Calculations on a freestanding sheet of monoclinic NbWS₃Se (space group Pm) (1-layer slab) with HSE06+D3(BJ) (remark: doubtful) yield a work function of 5.77 eV.

With PBEsol, we obtain for a (1 0 0) slab of tetragonal LaYSbO₂ (space group I4mm) (film thickness 3.9 Å) a work function of 3.89 eV.

Calculations on the (010) surface of BaPdIn (space group C2/m) (9.5 Å film) with LDA yield a work function of 2.74 eV.

Calculations on a (1 0 0) slab of tetragonal Ag-Zn compound Ag₄Zn₅ (space group I4/mmm) (film thickness 16.5 Å) with LDA yield a work function of 3.97 eV.

With LDA, we obtain for a (1 1 0) slab of tetragonal InSn₃Se₄ (indium tin selenide) (space group P4/mmm) (film thickness 11.8 Å) a work function of 4.39 eV.

Calculations on a sheet of VPtS2Se2 (space group C2/m) (2 layers) with LDA (remark: doubtful) yield a work function of 5.68 eV.

Calculations on the (001) surface of TmAu2 (space group I4/mmm) (9.0 Å film) with TASK yield a work function of 3.94 eV.

With AM05, we obtain for a (101̄0) slab of trigonal VMoP₂ (vanadium molybdenum phosphide) (space group P3̄m1) (film thickness 5.4 Å) a work function of 4.64 eV.

Calculations on the (111) surface of Ni3Sb (space group Pm-3m) (8.5 Å film) with r2SCAN yield a work function of 4.62 eV.

Calculations on a (0001) slab of rhombohedral Ni₂Se₃ (nickel selenide) (space group R3̄c) (film thickness 5.2 Å) with HSE06 (remark: doubtful: the cells may be in different spin or electronic states, so their differences needn't come from the stated change) yield a work function of 5.88 eV.

Calculations on a (1 1 0) slab of monoclinic Ba-Cu-Sn compound BaCuSn (space group C2/m) (film thickness 8.3 Å) with r²SCAN+SOC yield a work function of 3.88 eV.

Calculations on a (110) slab of Y-Ag-In compound YAg₂In (~10 Å thick, outermost Ag replaced by Au) with HSE06 yield a work function of 3.68 eV.